DFT results

Crystal & Symmetry & System & Method & Remark & Electron effective mass [m_e] \\
\hline
NbTaY$_{6}$O$_{14}$ & C2/m & -1.5% biaxial strain in the (010) plane & r2SCAN & doubtful & 2.57 \\
GeSi$_{5}$N$_{8}$ & Pm & +2% uniaxial strain along [010], other dimensions held & r2SCAN & - & 0.45 \\
BiSbS$_{3}$ & - & nanosheet, +3% biaxial strain in its plane & PBE & - & 0.15 \\
Ga$_{2}$B$_{3}$P$_{5}$ & Imm2 & - & PBEsol & doubtful: the gap is so narrow that the bands may be inverted & 0.36 \\